{"compound": "gaseous Ti(NH2)(NMe2)", "system": "name: amido(dimethylamido)titanium", "method": "ωB97M-V//ωB97X-D3(BJ)", "remark": "a structure keeps a stray imaginary mode", "Ti 3d contribution to the hole orbital after ionisation without geometry relaxation [%]": 49, "Ti 4s contribution to the hole orbital after ionisation without geometry relaxation [%]": 44, "RMS radius of the vertically ionized orbital [Å]": 1.6}
{"compound": "amorphous InGaZnO4 with a low mass density of 5.53 g cm⁻³", "system": "Zn atom (bonded to 4 O; 3.66 Å from the defect) at interstitial H (charge -1; as H on metal; nearest metals In at 1.9 Å, In at 2.3 Å, Ga at 3.2 Å, In at 3.2 Å and In at 3.3 Å)", "method": "HSE06 on r2SCAN geometries", "remark": "such values missed their lab check; a learned potential made the glass; usually not the lowest form at this charge", "⁶⁷Zn quadrupolar coupling constant C_Q [MHz]": 14.2}